DFT results

1. CsBaBr3 in Pnma, on the lattice of CsPbBr3: DFT-PBEsol (remark: without LO-TO splitting) highest zone-center phonon frequency 163 cm-1